DFT results

When a top Zn atom (originally bonded to 5 F) carrying 1 CF3COO (the surface has 1 F fewer) on ZnF₂ (110) (1.65 nm² cell) is calculated with r2SCAN+rVV10, the Bader charge of the Zn atom is 1.51 e, the total Bader charge of the ligands is -0.72 e, the outward relaxation of the Zn atom is 0.15 Å, the d_min(Zn–surface) is 2.04 Å and the remaining back-bond count of the Zn atom to the surface is 5. When a neutral Zn atom on Ga's site in adsorbate-free GaSb(110) (1.58 nm² cell) is calculated with r2SCAN+rVV10, the Bader charge of Zn in the top atomic layer is 0.30 e, the QTAIM charge of the Zn atom in the second atomic layer is 0.30 e, the net atomic charge of Zn from Bader analysis, third layer is 0.30 e, the q(Zn), Bader, 4th atomic layer is 0.31 e and the Bader atomic charge of Zn in layer 6 is 0.31 e.